## O vacancy in the vicinity of the a-InGaZnO4/a-Al2O3 interface, 0.7 Å into the amorphous InGaZnO4 from interface 2, total charge +2, reaction: H in the O vacancy + H on a nearby anion → the vacancy + H2
r²SCAN results
remark: one path at one site in one model; may include a change elsewhere in the stack; only H's modes are counted, with one too many at the saddle; not checked against measurements
zero-point energy contribution to the forward reaction barrier for hydrogen (¹H): -0.132 eV
ZPE correction to the forward barrier (D): -0.093 eV
ZPVE correction to the reverse reaction barrier with H: -0.044 eV
ΔE_ZPE,rev (D): -0.031 eV
ZPE correction to the reaction energy (H): -0.088 eV
difference in zero-point energy between products and reactants, with deuterium: -0.062 eV

## amorphous InGaZnO4 of low density (4.75 g/cm³), O atom (bonded to 2 In and 2 Zn at 2.00 to 2.24 Å), defect-free, quenched sample 2
r²SCAN results
remark: such values missed their lab check; a learned potential made the glass; the sign means little, as η is near 1
¹⁷O quadrupole coupling constant (C_Q): 3.45 MHz
quadrupolar asymmetry: 0.94

## HfO2 (Pca21), Al on Hf's site next to Si on Hf's site, charge -3, C1 symmetry, local vibrational mode: the highest of 2, mainly a stretch of O-Si
r²SCAN results
remark: its lab check passed, but had no case like this
harmonic vibrational frequency: 853 1/cm
harmonic wavenumber for ²⁸Si → ³⁰Si isotopic substitution at the Si atom of the defect: 848 1/cm
harmonic vibrational frequency with ¹⁸O substituted for ¹⁶O at an O site 1.68 Å from the defect Si atom: 827 1/cm

## Si2H6 bound to the silicon-terminated (10-11) face of hexagonal-phase MoSi2
r²SCAN+rVV10//rev-vdW-DF2 results
remark: the same calculation in rev-vdW-DF2 missed its lab check on binding energies
harmonic ΔG_ads at 200 °C, 10 Pa: 0.70 eV
harmonic ΔG_ads at 300 °C, 10 Pa: 0.91 eV
harmonic ΔG_ads at 400 °C, 10 Pa: 1.11 eV

## deposition of one formula unit of solid Ir4Si5 from the gaseous precursors 4 IrF6 + 11 SiH3CH3 with 6 SiF4 + 11 H2 + 11 CH4 as gaseous by-products
rev-vdW-DF2 results
remark: this method missed its lab check, putting depositions too far uphill
ΔEel for the reaction: -64.36 eV
Gibbs free energy change at 200 °C for gaseous reactants and products each at 1 bar: -70.13 eV
Gibbs free energy change at 300 °C for gaseous reactants and products each at 1 bar: -71.37 eV
Gibbs free energy change at 400 °C for gaseous reactants and products each at 1 bar: -72.61 eV

## amorphous SiO2 with 4.1 OH per nm², etch step (*O)2Si(OH)2 + H2O(g) + H2O(g) → (*O)Si(OH)3 + *OH + H2O(g) (H2O breaking the Si-O back bond, with a second H2O as the proton's relay; once the site has reacted with 1 H2O), at the Si that starts bonded to O at 1.62, O at 1.63, O at 1.63 and O at 1.64 Å, whose 1.63 Å bond breaks, 1.45 nm² cell
transition-state theory on RPBE//r²SCAN+rVV10 results
remark: r2SCAN+rVV10 missed its lab check on barriers; a higher saddle may lie on the way; one patch of a glass that a learned potential made; one site of one small amorphous model; the surface is metastable, as it has a lower form
log10 k (k in s⁻¹, reaction from the adsorbed state, 25 °C): -16.8
log10 k (k in s⁻¹, reaction from the adsorbed state, 250 °C): -5.0
log10 k (k in s⁻¹, reaction from the adsorbed state, 600 °C): 1.1

## zinc-blende InAs (F-43m), Zr on In's site, charge +1, no free-carrier scattering, 1e20 defects/cm³
r²SCAN + T-matrix and Boltzmann transport results
remark: this method missed its lab check on dopants that give free carriers; the host's gap nearly or wholly closes in this functional
κL (300 K, defect mass perturbation only): 23.3 W/m-K

## Mo(CO)6 adsorbed on fluorinated monoclinic ZrO2(-111), with 18.0 F per nm², coverage 0.75 per nm², intact
rev-vdW-DF2//r²SCAN+rVV10 results
remark: not checked against measurements; the surface is metastable, as it has a lower form; a bond of the surface opens
ΔE_ads (negative means binding): -0.46 eV